Calculated properties

Compound	Space group	Case	Theory	Calculated Kane energy of the transition across the least direct gap [eV]
MgCs3BrCl4	I4/mcm, No. 140	gap: HSE06, wavelength: 589, thickness: 500	r2SCAN+rVV10	1.01
V4Lu3PbO16	I-4, No. 82	gap: HSE06, wavelength: 589, thickness: 500	r²SCAN	0.01
w-boron monoarsenide	-	gap: HSE06, wavelength: 589, thickness: 500	r²SCAN	0.00
CsCdPO4 (cesium cadmium orthophosphate)	P63, No. 173	gap: HSE06, wavelength: 589, thickness: 500	r2SCAN+rVV10	0.00
NaTeF5 (sodium pentafluorotellurate(IV))	Cm, No. 8	gap: HSE06, wavelength: 589, thickness: 500	r²SCAN	2.61
Ba2MnFeO6	Amm2	gap: HSE06, wavelength: 589, thickness: 500	r2SCAN+U	0.00
GaCuCl4	P-42c, No. 112	gap: HSE06, wavelength: 193, thickness: 500	r²SCAN	0.02
ZnSr2O2Cl2	I4/mmm, No. 139	gap: HSE06, wavelength: 589, thickness: 500	r²SCAN	0.00